| formula | theory | remark | result |
|---|---|---|---|
| Fm-3m HgF2(110) on Pnma CaSnO3(010), fit 4 | r2SCAN+rVV10 | - | work of separation 1.73 J/m²; shortest distance across 2.02 Å; interface dipole -0.0761 eV |
| Ru4Si3(001) [Pnma]/ZnS(100) [F-43m] junction | r2SCAN+rVV10 | this method failed a lab check: work of separation | work of separation 1.82 J/m² |
| CaI2(0001) [P-3m1]/Li2PdO2(001) [Immm] junction | r2SCAN+rVV10 | - | work of separation 0.250 J/m²; shortest distance across 3.01 Å; interface dipole -0.0440 eV |
| CaZrO3(100) [Pnma]/CaTiO3(001) [Pnma] junction | r2SCAN+rVV10 | - | work of separation 2.73 J/m²; shortest distance across 1.94 Å; interface dipole 0.0915 eV |
| MoSi2(001) [I4/mmm]/BaNb4O6(001) [P4/mmm] junction | r2SCAN+rVV10 | - | work of separation 1.45 J/m²; shortest distance across 2.57 Å; contact potential 1.46 eV |
| CaZrO3(001) [Pnma]/LaRhO3(001) [Pnma] junction | r2SCAN+rVV10 | - | work of separation 3.21 J/m²; shortest distance across 2.07 Å; interface dipole -0.150 eV |
| Li2Te(110) [Fm-3m]/HgCdTe2(100) [P-4m2] [zincblende (110)] junction | r2SCAN+rVV10 | - | work of separation 0.724 J/m²; shortest distance across 2.78 Å; interface dipole -0.416 eV |
| MgO(100) [Fm-3m]/Ba2CaWO6(001) [I4/m] junction | r2SCAN+rVV10 | - | work of separation 1.71 J/m²; shortest distance across 2.11 Å; interface dipole 0.341 eV |
| RbPrSe2(10-14) [R-3m]/SnF4(001) [I4/mmm] junction | r2SCAN+rVV10 | - | work of separation 0.395 J/m²; shortest distance across 2.59 Å; interface dipole -2.12 eV |
| Pt(111) [Fm-3m]/BaTiF6(11-20) [R-3m] junction | r2SCAN+rVV10 | this method failed a lab check: work of separation | work of separation 0.427 J/m² |
| C2/c Nb2O5(100) on C2/c Ta2O5(100) | r2SCAN+rVV10 | - | work of separation 2.44 J/m²; shortest distance across 2.11 Å; interface dipole -0.192 eV |
| Fm-3m LaS(100) on Fm-3m ThP(100) | r2SCAN+rVV10 | - | work of separation 2.03 J/m²; shortest distance across 2.92 Å; contact potential -0.850 eV |